We ran r²SCAN on rock-salt InN [Fm-3m] (on the lattice of HfN) and found that its mean distance to the nearest neighbour is 2.256 Å and its mean distance from the In site to its 6 nearest neighbours is 2.256 Å.

We ran HSE06 on HfTi2Ta2N5 [R-3m] and found that its calculated band gap is 0.00 eV.